{"compound": "Si", "system": "neutral vacancy, 32-atom supercell", "method": "r2SCAN", "net spin magnetisation per cell [μB]": 2, "maximum spin magnetic moment on a single atom [μB]": 0.143}
{"compound": "anti-PbCl2-type Rb₂S", "system": "neutral interstitial H, sulfur-rich, 24 atoms/cell", "method": "PBEsol", "formation enthalpy [eV]": 1.56}